Simulation summary

When the Cp2MoH2/O3/H2 thermal ALD process for Mo on Mo(111) (doses: 10 Pa for 2 s then 100 Pa for 10 s then 100 Pa for 10 s, with 5 s purges) is calculated with a mean-field microkinetic model on RPBE//rev-vdW-DF2 (worse than guessing on published processes) (remark: this model missed its lab check; the precursor already loosens a ligand as it lands; the model has no sink for the precursor's carbon, so any that stays limits growth; saturation is unsure, as dense layers rebuild the surface; etching; that may be false, as this functional puts deposition too far uphill; etching may be this functional's error), the net Mo deposition per ALD cycle at 400 °C is -2.4 atoms/nm². When thermal ALD of Mo3Si on Si-terminated Mo3Si(110) from Mo(N(CH3)2)4, then SiH2I2 (doses: 10 Pa for 2 s then 100 Pa for 10 s, with 5 s purges) is calculated with a mean-field microkinetic model on optB88-vdW//rev-vdW-DF2 (worse than guessing on published processes) (remark: this model missed its lab check; growth from the precursor alone may be false; the model has no sink for the precursor's carbon, so any that stays limits growth; some by-products' volatility is assumed; saturation is unsure, as dense layers rebuild the surface; unlimited, CVD-like growth from an endless supply of gas, off the film's composition, with solid C favoured; the precursor alone deposits more if its residues can form a compound), the net Mo deposition per ALD cycle at 200 °C is 0.53 atoms/nm² and the net Si deposition per ALD cycle at 200 °C is 1.1 atoms/nm².